Zn2SiSe4 (I-42m), at 600 K by r2SCAN → ω at 50% κ_ph accumulation 40 cm^-1, ω at 90% κ_ph accumulation 71 cm^-1
BaW2O6 (C2/m), at 300 K by r2SCAN+U → ω at 50% κ_ph accumulation 51 cm^-1, ω at 90% κ_ph accumulation 237 cm^-1
MnSc2Se2S2 (Cm), at 300 K by r2SCAN → ω at 50% κ_ph accumulation 56 cm^-1, ω at 90% κ_ph accumulation 166 cm^-1
Sr3Ga2N4 (Pnna), at 300 K by r2SCAN → ω at 50% κ_ph accumulation 51 cm^-1, ω at 90% κ_ph accumulation 222 cm^-1
PrSbO4 (P21/c), at 300 K by r2SCAN → ω at 50% κ_ph accumulation 57 cm^-1, ω at 90% κ_ph accumulation 220 cm^-1
SiS (Cmc21), at 300 K by r2SCAN+rVV10 → ω at 50% κ_ph accumulation 121 cm^-1, ω at 90% κ_ph accumulation 261 cm^-1
BaAg2Hg2O4 (P4/nbm), at 300 K by r2SCAN → ω at 50% κ_ph accumulation 31 cm^-1, ω at 90% κ_ph accumulation 122 cm^-1
Mn3PtO8 (R-3m), at 300 K by r2SCAN+U+rVV10 → ω at 50% κ_ph accumulation 91 cm^-1, ω at 90% κ_ph accumulation 215 cm^-1
antimony sulfide (C2/m), at 300 K by r2SCAN+rVV10 → ω at 50% κ_ph accumulation 32 cm^-1, ω at 90% κ_ph accumulation 103 cm^-1
RbCdBr3 (Pnma), at 300 K by r2SCAN+rVV10 → ω at 50% κ_ph accumulation 27 cm^-1, ω at 90% κ_ph accumulation 77 cm^-1
BaSr4O5 (C2/m), at 300 K by r2SCAN → ω at 50% κ_ph accumulation 50 cm^-1, ω at 90% κ_ph accumulation 170 cm^-1
AgIn4AlSe8 (P-42m), at 300 K by r2SCAN+rVV10 → ω at 50% κ_ph accumulation 30 cm^-1, ω at 90% κ_ph accumulation 64 cm^-1
fergusonite gadolinium niobate, at 600 K by r2SCAN → ω at 50% κ_ph accumulation 72 cm^-1, ω at 90% κ_ph accumulation 385 cm^-1
delafossite CuCoO2 (R-3m), at 600 K by r2SCAN+U → ω at 50% κ_ph accumulation 155 cm^-1, ω at 90% κ_ph accumulation 306 cm^-1
SrMg2CrN4 (Pmn2_1), at 300 K by r2SCAN → ω at 50% κ_ph accumulation 57 cm^-1, ω at 90% κ_ph accumulation 216 cm^-1
monoclinic arsenic tritelluride, at 300 K by r2SCAN+rVV10 → ω at 50% κ_ph accumulation 32 cm^-1, ω at 90% κ_ph accumulation 106 cm^-1
manganese trifluoride (C2/c), at 300 K by r2SCAN+U → ω at 50% κ_ph accumulation 78 cm^-1, ω at 90% κ_ph accumulation 266 cm^-1
hexagonal La2O2S (P-3m1), at 600 K by r2SCAN → ω at 50% κ_ph accumulation 60 cm^-1, ω at 90% κ_ph accumulation 134 cm^-1
Al2SbAs (P-4m2), at 600 K by r2SCAN+rVV10 → ω at 50% κ_ph accumulation 58 cm^-1, ω at 90% κ_ph accumulation 111 cm^-1
Au2Ga2Se3S (C2), at 300 K by r2SCAN → ω at 50% κ_ph accumulation 20 cm^-1, ω at 90% κ_ph accumulation 99 cm^-1
21R-silicon carbide (R3m), at 600 K by r2SCAN → ω at 50% κ_ph accumulation 200 cm^-1, ω at 90% κ_ph accumulation 395 cm^-1
tin sesquisulfide (P2_1/m), at 600 K by r2SCAN+rVV10 → ω at 50% κ_ph accumulation 33 cm^-1, ω at 90% κ_ph accumulation 112 cm^-1
SrGeIrO6 (P-31c), at 300 K by r2SCAN → ω at 50% κ_ph accumulation 67 cm^-1, ω at 90% κ_ph accumulation 132 cm^-1
Ca3AsN (Pnma), at 600 K by r2SCAN → ω at 50% κ_ph accumulation 137 cm^-1, ω at 90% κ_ph accumulation 398 cm^-1
BaUTe4 (C2/m), at 600 K by r2SCAN+rVV10 → ω at 50% κ_ph accumulation 33 cm^-1, ω at 90% κ_ph accumulation 87 cm^-1
MgMnO2 (R-3m), at 300 K by r2SCAN+U → ω at 50% κ_ph accumulation 112 cm^-1, ω at 90% κ_ph accumulation 327 cm^-1
Pd2GeO6 (C2/m), at 600 K by r2SCAN+rVV10 → ω at 50% κ_ph accumulation 104 cm^-1, ω at 90% κ_ph accumulation 234 cm^-1
CuAlSeS (I2_12_12_1), at 300 K by r2SCAN → ω at 50% κ_ph accumulation 35 cm^-1, ω at 90% κ_ph accumulation 66 cm^-1
Ca2AsI (R-3m), at 600 K by r2SCAN+rVV10 → ω at 50% κ_ph accumulation 55 cm^-1, ω at 90% κ_ph accumulation 169 cm^-1
Ta2PdSe2S4 (C2/m), at 600 K by r2SCAN+rVV10 → ω at 50% κ_ph accumulation 46 cm^-1, ω at 90% κ_ph accumulation 126 cm^-1
MnSb2S4 (Pnma), at 300 K by r2SCAN → ω at 50% κ_ph accumulation 35 cm^-1, ω at 90% κ_ph accumulation 92 cm^-1
zinc indate (Pnma), at 600 K by r2SCAN → ω at 50% κ_ph accumulation 57 cm^-1, ω at 90% κ_ph accumulation 173 cm^-1